HSE06 gives amorphous InGaZnO4 containing an H_i defect (averaged over 9 sites, each with 2 In neighbours) (remark: a learned potential made the glass; not checked against measurements; in r2SCAN it would probably ionise first at some sites) a smallest activation energy for an elementary H jump between metal cations, charge state -1 of 0.84 eV.